Calculated properties

Within HSE06 on r2SCAN+rVV10 geometries, wurtzite GaN co-doped with Be (16.7% of cation sites) and Sn (16.7% of cation sites) (stress-free, one quasi-random Ga32Be8Sn8N48 cell) (remark: this method missed its lab check) is found to have a calculated Eg (counting any defect levels) of 2.3 eV. Within LC-ωPBE-D3(BJ)/SMD//B3LYP-D4, aqueous In-N scission with HBr as the etching species (InCl2(H2O)-NH2 cluster for InN) (3 further explicit waters, etchant at 1 mol/L, its parts already together, a path on which the metal first binds the new group) (remark: this method missed its lab check; the metal has fewer neighbors than in many solids, so may react far more easily than its film; the metal may hold too few waters; ωB97M-V's barriers on metals are below measured ones) is found to have a maximum Gibbs energy rise from the reactants or any minimum to a later transition state at 25 °C of 52.3 kJ/mol and a log₁₀(k_TST/s⁻¹) per bond (25 °C, [preassociated etchant] = 1 M) of 3.6. Within a collision-limit estimate on r2SCAN-D4//PBE0-D3(BJ), the gas-phase reaction Al(vinyl)3 → Al(vinyl)2 + vinyl (remark: not checked against measurements) is found to have a log10 of an upper bound on the high-pressure rate constant in s⁻¹ at 200 °C of -20.0, a log10 of an upper bound on the high-pressure rate constant in s⁻¹ at 300 °C of -13.1 and a log10 of an upper bound on the high-pressure rate constant in s⁻¹ at 400 °C of -8.3. C on F's site in α-AlF3 (R-3c) was studied in G0W0@r2SCAN + r2SCAN relaxation energies (remark: the host's gap may be too narrow; not converged with the cell's size; not checked against measurements), where its (+1/0) level relative to the valence band maximum equals 6.61 eV.